formula & symmetry & theory & volume per atom [Å³/atom] \\
\hline
Ga$_{4}$Rh$_{2}$La$_{3}$ & C2/m & DFT-r2SCAN & 22.4 \\
cubic Rb2KIrF6 (rubidium potassium iridium fluoride) & Fm-3m & DFT-r2SCAN & 17.9 \\